First-principles data

Crystal  Symmetry  System  Functional  Result
Sn$_{2}$CuAg$_{2}$Ni$_{3}$  Pmm2, orthorhombic  (001) biaxial strain, ε = +2%  DFT-PBEsol  volume 15 Å³/atom
Sr2ZrVO6  P4/mmm  +1.5% biaxial strain in the (001) plane  PET-OMat-S (machine-learned potential)  volume 14 Å³/atom
NiRuSi$_{2}$  P2$_{1}$, monoclinic  [010] axis strained uniaxially by +1%  MACE-MPA-0 (machine-learned potential)  strain energy per atom 0.760 meV per atom; uniaxial stress (+ tensile, − compressive) 1.985 GPa
InB$_{3}$N$_{4}$  P$\bar{4}$3m, cubic  -  DFT-PBEsol  D$_{calc}$ 5.275 g/cm3; average nearest-neighbor distance 1.706 angstrom; lattice parameter a 4.000 angstrom; mean In-site bond distance (CN = 4) 1.967 angstrom